| formula | symmetry | functional | bulk modulus B [GPa] |
|---|---|---|---|
| monoclinic Zr<sub>5</sub>Mo | C2/m | DFT-r2SCAN | 98 |